Calculated properties

crystal	case	method	remark	result
amorphous SiO2 with 4.1 OH per nm²	hydridodimethylaluminium adsorbed, 1.45 nm² cell, gas at 10 Pa	transition-state theory on rev-vdW-DF2//r2SCAN+rVV10	not checked against measurements; one patch of a glass that a learned potential made; the slab has a lower form	log10(equilibrium coverage) of the molecularly adsorbed species at 250 °C, as a fraction of sites and with reactions neglected -3.0
bare W(110)	HfCl4 adsorbed on a full inhibitor layer of benzenethiol (bound by PhSH → C6H5S* + ½ H2; 2.0 per nm²), 1.48 nm² cell	optB88-vdW//r2SCAN+rVV10	not checked against measurements	molecular ΔE_ads (negative for binding) -0.78 eV
amorphous HfO₂ film surface with an areal OH density of 6.7/nm²	reaction O-H* + Hf(OiPr)4 → O-Hf(OiPr)3* + iPrOH (Hf(OiPr)4 = tetraisopropoxohafnium) at a full inhibitor layer of bis(dimethylamino)dimethylsilane (bound by SiMe2(NMe2)2 + H* → SiC4H12N* + C2H7N; 1.7 per nm²), 1.19 nm² cell	rev-vdW-DF2//r2SCAN+rVV10	not checked against measurements; a surface atom is drawn up, over an unknown barrier; one patch of a glass that a learned potential made	reaction energy from the separated reactants to the adsorbed products -0.19 eV; overall reaction energy, separated reactants to separated products 0.42 eV
clean TiN(100)	reaction Ru(tmm)(CO)3 → Ru(tmm)(CO)2* + CO* (Ru(tmm)(CO)3 = tricarbonyl(trimethylenemethane)ruthenium) at a full inhibitor layer of benzoic acid (bound by PhCOOH → C7H5O2* + ½ H2; 5.6 per nm²), 1.78 nm² cell, gas at 10 Pa	transition-state theory on rev-vdW-DF2//r2SCAN+rVV10	not checked against measurements; a surface atom is drawn up, over an unknown barrier; from a constrained structure, not a true saddle; with estimated vibrations	Arrhenius parameter E_a for the rate constant from the adsorbed state at 250 °C 6.99 eV; log10 of the forward rate constant from the adsorbed state (s⁻¹) at 250 °C -56.1; log10 of the reaction probability at 250 °C -71.5